{"formula": "the reaction MoCp(CO)* → Mo(Cp)* + CO* on Mo(110)", "xc": "rev-vdW-DF2", "Mo-C bond length in the transition state (breaking bond) [Å]": 3.48, "ν‡ (magnitude of the imaginary frequency, fixed slab) [1/cm]": 87, "total net Bader charge of the adsorbed species in the TS geometry [e]": -0.61, "ZPE correction to the forward barrier [eV]": 0.11}